{"compound": "decomposition of surface-bound N2H4 to surface-bound NH2NH and H on Rh(111) with 6.0 coadsorbed Cl atoms per nm²", "system": "simulation cell of 1.01 nm² in the surface plane", "method": "rev-vdW-DF2", "remark": "not checked against measurements", "reaction energy relative to isolated adsorbed species, without coadsorbate interactions [eV]": 0.27}
{"compound": "pair of neutral Al and S atoms in vacuum", "system": "lowest electronic state found, head-on collision, vs. center-of-mass energy", "method": "scalar-relativistic MP2", "remark": "not checked against measurements", "internuclear separation at closest approach for E = 1000 eV [Å]": 0.4035, "internuclear separation at closest approach for E = 3000 eV [Å]": 0.2437}
{"compound": "aqueous [Sb(H3SiO4)(OH)2(H2O)]", "system": "seesaw, singlet, ligand bound by 1 O, protonated at O ×3; ligand, in any protonation state: silicate", "method": "B3LYP-D4/C-PCM with no outer waters", "largest harmonic vibrational wave number ν̃ [cm-1]": 3828}
{"compound": "the gas-phase dissociative ionization e⁻ + PdI → Pd⁺ + I + 2 e⁻", "method": "r²SCAN-D4//ωB97X-D3(BJ)", "remark": "not checked against measurements; includes a large, rough spin-orbit shift", "Eth (thermochemical, 0 K) [eV]": 10.74}
{"compound": "TiCl4 adsorbed on bare Ti(0001)", "system": "coverage 0.84 per nm², intact", "method": "r²SCAN+rVV10", "remark": "partly dissociated, with a bond stretched by over 18%; may include a change of the slab's magnetic state; the slab's magnetism is unchecked; the slab's magnetism is probably much exaggerated; at best metastable, as a reacted form is lower in r2SCAN+rVV10", "shortest bond from adsorbed Ti to substrate Ti [Å]": 2.53, "minimum Cl-Ti distance between adsorbate Cl and surface Ti [Å]": 2.50, "maximum adsorption-induced Ti–Cl bond length change [Å]": 0.459}
{"compound": "YF3(010)", "system": "reaction Y* + 3 F* + 3 Hhfac(g) → Y vacancy + Y(hfac)3(g) + 3 HF(g) at a top Y atom (originally bonded to 8 F), lateral cell area of 1.66 nm²", "method": "ωB97M-V//r²SCAN+rVV10", "remark": "r2SCAN+rVV10 missed its lab check on which materials etch", "overall reaction energy, normalized per atom removed [eV]": 4.65}
{"compound": "amorphous 5:1:3 indium-gallium-zinc oxide", "system": "O atom (bonded to 3 In and 1 Zn; 2.61 Å from the defect) at an O vacancy (charge +2; the missing O was bonded to 2 In, 1 Ga and 1 Zn; nearest metals In at 2.3 Å, In at 2.3 Å, Zn at 2.5 Å, Ga at 2.9 Å and In at 3.3 Å)", "method": "LAK on r²SCAN geometries", "remark": "such values missed their lab check; a learned potential made the glass; the structure isn't a minimum in HSE06; includes a lasting rearrangement of the glass", "C_Q(¹⁷O) [MHz]": -3.06}
{"compound": "4L WS2 (AbA/BcB/CbC/BaB)", "system": "stacking sequence read from the bottom up, capital letters denote anions", "method": "HSE06 on r²SCAN+rVV10 geometries", "remark": "not checked against measurements", "valence band maximum at the Γ point with respect to the top-surface vacuum level [eV]": -5.607, "contribution of layer 1 from the bottom to the valence band maximum [%]": 8, "contribution of layer 2 from the bottom to the valence band maximum [%]": 36, "contribution of layer 3 from the bottom to the valence band maximum [%]": 42, "contribution of layer 4 from the bottom to the valence band maximum [%]": 14, "conduction band minimum at K relative to the top vacuum level [eV]": -3.898}
{"compound": "P42/nmc tetragonal HfO2, Y on 18.8% of cation sites, compensating O vacancies on 4.69% of O sites", "system": "zero stress, one Hf26Y6O61 special quasirandom structure (SQS)", "method": "PBEsol", "remark": "not checked against measurements; the tetragonal cell is distorted, and is tetragonal only on average; nearer to cubic than to tetragonal", "calculated bandgap (counting any defect levels) [eV]": 4.15}
{"compound": "4H-SiC", "system": "complex of the carbon vacancy and the carbon vacancy, 4H polytype, charge +2, on the C site with 4 Si at 1.89 Å and the C site with 4 Si at 1.88 to 1.90 Å, atom: C with 4 Si at 1.84 to 1.91 Å, 3.1 Å from the defect", "method": "r2SCAN", "remark": "the vacancy's electrons may be shared out unevenly", "ground-state Bader charge of C [e]": -2.69, "defect-induced change in the Bader charge on carbon [e]": 0.04}
{"compound": "SiGe (F-43m) with Al on 3.7% of the Si sites (8.7×10²⁰ cm⁻³)", "system": "ordered alloy, periodic array of neutral dopants, at the undoped r2SCAN lattice, no spin-orbit coupling", "method": "r2SCAN", "remark": "the same calculation in HSE06 missed its lab check", "optical effective mass of the valence-band holes [m_e]": 0.331, "unscreened plasma frequency [eV]": 1.90}
{"compound": "gas-phase reaction AlH2I → AlHI + H", "method": "rev-vdW-DF2//PBE0-D3(BJ)", "remark": "not checked against measurements", "heat of reaction, ΔH, at 298 K [kJ mol⁻¹]": 332.5}
{"compound": "the gas-phase reaction Cu(dmae) → Cu + dmae", "system": "dmae: 2-dimethylaminoethoxo", "method": "a collision-limit estimate on PBE0-D3(BJ)", "remark": "not checked against measurements", "upper limit of log10 k∞ (k∞ in s⁻¹) at 200 °C": -12.1, "upper limit of log10 k∞ (k∞ in s⁻¹) at 300 °C": -7.0, "upper limit of log10 k∞ (k∞ in s⁻¹) at 400 °C": -3.5}
{"compound": "bare TiN(100) surface", "system": "ordered monolayer of the amine C12H27N (R-NH2 → RNH2*, R = dodecyl), 3.2 molecules/nm², 2 per cell", "method": "optB88-vdW on rev-vdW-DF2 geometries", "remark": "not checked against measurements", "energy change per molecule on reaction of the gas with the uncoated surface (negative if energy is released) [eV]": -2.27}
{"compound": "amorphous 2:1:1 indium-gallium-zinc oxide", "system": "In atom (bonded to 6 O; 3.75 Å from the defect) at interstitial H (charge -1; as a hydroxyl; nearest metals Ga at 2.4 Å, In at 2.7 Å, In at 2.9 Å, Zn at 2.9 Å and In at 3.1 Å)", "method": "LAK on r²SCAN geometries", "remark": "such values missed their lab check, which had only other elements; a learned potential made the glass; the structure isn't a minimum in HSE06; it may ionize in a larger cell; metals trap two of the electrons, and in HSE06 such forms are almost never as stable as charge +1; includes a lasting rearrangement of the glass; the sign means little, as η is near 1", "¹¹⁵In quadrupolar coupling constant C_Q [MHz]": 124}
{"compound": "amorphous Ta2O5 surface bearing 4.7 OH groups per nm²", "system": "MoO2Cl2 adsorbed on a full inhibitor layer of (dimethylamino)trimethylsilane (bound by SiMe3(NMe2) + H* → SiC3H9* + C2H7N; 3.9 per nm²), less one molecule per cell,, lateral cell area: 1.27 nm²", "method": "transition-state theory on optB88-vdW//r²SCAN+rVV10", "remark": "not checked against measurements; one patch of a glass that a learned potential made; the slab has a lower form; with estimated vibrations", "activation energy of non-dissociative desorption at 400 °C (Arrhenius) [eV]": 0.80, "log10 k_des (k_des in s⁻¹) for desorption of the intact molecule at 250 °C": 9.7, "log10 k_des (k_des in s⁻¹) for desorption of the intact molecule at 400 °C": 11.5, "log10 k_des (k_des in s⁻¹) for desorption of the intact molecule at 550 °C": 12.5}
{"compound": "monoclinic ZrO2", "space_group": "P21/c, #14", "system": "tellurium incorporated on the oxygen sublattice, on O bonded to 4 Zr at 2.21 Å on average, magnetization 1 μB per cell at charge +5 and 0 μB per cell at charge +4, not the lowest-energy form at charge +5", "method": "r2SCAN", "remark": "it has rearranged away from the named sites; one charge is never the lowest (negative U); an unsure charge correction; such barriers missed their lab check, and real ones can be far lower", "Eb,n (classical, CC diagram, q = +5 before capture) [eV]": 2.35}
{"compound": "Mg/Si co-substituted wurtzite GaN with cation-site fractions of 25% Mg and 25% Si", "system": "cell relaxed to zero stress, single Ga24Mg12Si12N48 SQS, all units switched together via the layered hexagonal phase", "method": "r²SCAN+rVV10", "remark": "this method missed its lab check; real films switch at far lower fields", "theoretical intrinsic coercivity from the steepest slope of the polarization-reversal path, forward [MV/cm]": 42.3, "Ec,int from the path's maximum slope, backward direction [MV/cm]": 42.7}
{"compound": "bare tungsten(110)", "system": "isopropoxodimethylaluminium adsorbed on a full inhibitor layer of butanethiol (bound by BuSH → C4H9* + S* + ½ H2; 2.7 per nm²), lateral cell area: 1.48 nm²", "method": "transition-state theory on r²SCAN+rVV10", "remark": "not checked against measurements; with estimated vibrations", "activation energy of non-dissociative desorption at 250 °C (Arrhenius) [eV]": 0.76, "log10 of the pre-exponential for desorption of the adsorbed molecule without reaction, in s⁻¹, at 250 °C": 19.9, "log10 k_des (k_des in s⁻¹) for desorption of the intact molecule at 150 °C": 10.9, "log10 k_des (k_des in s⁻¹) for desorption of the intact molecule at 250 °C": 12.6}
{"compound": "bare Pt(111) slab", "system": "one impact of a neutral 4 eV Xe atom, θi = 45° from the normal, impact parameters b1 = 0.44 Å and b2 = 1.89 Å (both top-layer Pt), Ts = 0 K", "method": "r²SCAN molecular dynamics", "remark": "not checked against measurements; one trajectory, not a mean", "number of target bonds broken and not re-formed": 0.00}
{"compound": "hydroxylated (0001) surface of α-Al2O3 with a bridging OH density of 15.3 nm⁻²", "system": "C atom (in C9H21O3Ti; bonded to 3 H and C; one of 6 alike) of the adsorbed product of the step O-H* + Ti(OiPr)4 → O-Ti(OiPr)3* + iPrOH, at a coverage of 0.73/nm²", "method": "HSE06 ΔSCF on r²SCAN+rVV10 geometries", "remark": "its lab check passed, but had no case like this; the product may have lower forms", "C 1s BE (vs. E_vac of the adsorbate-free surface, one-point calibration to experiment) [eV]": 289.01}
{"compound": "pair of neutral La and Pt atoms in vacuum", "system": "lowest of the calculated electronic states", "method": "scalar-relativistic r²SCAN", "highest occupied molecular orbital energy at a separation of 1.5 Å [eV]": -2.41, "highest occupied molecular orbital energy at a separation of 1.6 Å [eV]": -2.89, "highest occupied molecular orbital energy at a separation of 1.8 Å [eV]": -2.96, "highest occupied molecular orbital energy at a separation of 2 Å [eV]": -3.06, "highest occupied molecular orbital energy at a separation of 2.2 Å [eV]": -3.21}
{"compound": "the gas-phase dissociative ionization e⁻ + CrO(OH) → CrO⁺ + OH + 2 e⁻", "method": "PBE0-D3(BJ)//ωB97X-D3(BJ)", "remark": "not checked against measurements", "Eth (thermochemical, 0 K) [eV]": 12.61}
{"compound": "InGaZnO4 in the amorphous phase", "system": "O atom (bonded to 1 In, 1 Ga and 1 Zn; 3.69 Å from the defect) at interstitial H (charge -1; as a hydroxyl; nearest metals Zn at 2.4 Å, Ga at 2.4 Å, Zn at 2.5 Å, In at 2.7 Å and In at 2.8 Å)", "method": "LAK on r²SCAN geometries", "remark": "such values missed their lab check; a learned potential made the glass; metals trap two of the electrons, and in HSE06 such forms are almost never as stable as charge +1", "C_Q(¹⁷O) [MHz]": 4.67}
{"compound": "CH2CCHC* → CH2CCC* + H* on the Sc/Si-terminated ScSi(010) surface (lattice constants c < a < b)", "method": "RPBE//rev-vdW-DF2", "activation energy from the adsorbed reactant [eV]": 1.27}
{"compound": "SrIrIn2", "space_group": "Cmcm", "system": "r2SCAN structure, axes a < c < b", "method": "PBEsol", "specific Sharvin conductance, (001) plane [×10¹⁵ S/m²]": 0.449, "specific Sharvin conductance, (100) plane [×10¹⁵ S/m²]": 0.513, "specific Sharvin conductance, (010) plane [×10¹⁵ S/m²]": 0.267, "specific Sharvin conductance, (110) plane [×10¹⁵ S/m²]": 0.491, "specific Sharvin conductance, (101) plane [×10¹⁵ S/m²]": 0.501, "specific Sharvin conductance, (011) plane [×10¹⁵ S/m²]": 0.417}
{"compound": "amorphous 1:3:2 indium-gallium-zinc oxide", "system": "Zn atom (bonded to 4 O; 2.61 Å from the defect) at interstitial H (charge +1; as a hydroxyl; nearest metals Ga at 2.5 Å, Zn at 2.6 Å, Zn at 2.6 Å, Zn at 2.7 Å and Zn at 2.7 Å)", "method": "r2SCAN", "remark": "such values missed their lab check; a learned potential made the glass", "C_Q(⁶⁷Zn) [MHz]": -11.7, "quadrupolar asymmetry": 0.61}
{"compound": "bare RuAl(110)", "system": "O atom (bonded to H and C, and to Ru of the surface) of intact adsorbed iPrOH, coverage 1.00 per nm²", "method": "r²SCAN ΔSCF on r²SCAN+rVV10 geometries", "remark": "its lab check passed, but had no case like this", "O 1s XPS peak position on a Fermi-referenced binding-energy scale calibrated with one measured line [eV]": 533.10}
{"compound": "Langmuir–Hinshelwood step H2* + Cl* → HCl* + H* on Si-terminated Mo3Si(110)", "method": "harmonic transition-state theory on rev-vdW-DF2", "remark": "this method missed its lab check on barriers", "log10 of the forward rate constant in s⁻¹ at 200 °C, per site at unit coverages": 2.7, "log10 of the forward rate constant in s⁻¹ at 300 °C, per site at unit coverages": 4.7, "log10 of the forward rate constant in s⁻¹ at 400 °C, per site at unit coverages": 6.1, "log10 of the reverse reaction rate per site in s⁻¹ at unit coverages and 300 °C": 13.1}
{"compound": "the gas-phase dissociation ReMe4⁻ → ReMe3⁻ + CH3", "method": "ωB97M-V//ωB97X-D3(BJ)", "remark": "not checked against measurements", "reaction energy for dissociation at 0 K [eV]": 2.84}
{"compound": "Ru(0001)-(2×2) with 0.25 ML of O in hcp sites", "system": "I atom (bonded to 3 Ru of the surface; one of 3 alike) of reacted TiI4 (split into ITi (on O and Ru) and 3 × I (on Ru)), at a coverage of 0.99/nm²", "method": "r²SCAN+rVV10", "remark": "other products may be lower", "distance from I to the nearest surface Ru atom [Å]": 2.68, "I-Ru bond length to surface (max) [Å]": 2.80, "perpendicular height above the outermost heavy atom of the adsorbate-free substrate [Å]": 1.1}
{"compound": "Al adatom on freestanding perfect graphene, biaxially stretched by 2%", "system": "at the highest point of the minimum-energy path through the sheet", "method": "r²SCAN+rVV10", "distance from the sheet's mid-plane [Å]": 1.17, "Al Bader charge [e]": 2.04, "μ_Al (Hirshfeld) [Bohr magnetons]": 0.40, "N↑ − N↓ [Bohr magnetons]": 1, "shortest Al-C distance [Å]": 1.89, "deformation energy of the sheet [eV]": 11.95}